Computed values

With GGA-PBEsol, we obtain for HfSiC₂ [R3m, #160] (-3% biaxial strain in the (0001) plane) an out-of-plane strain ε_⊥ for the (0001) orientation of 1.546 %. With r²SCAN, we obtain for Ir₄Cd [R-3m, #166] (-0.75% biaxial strain in the (0001) plane) an out-of-plane strain ε_⊥ for the (0001) orientation of 0.493 %.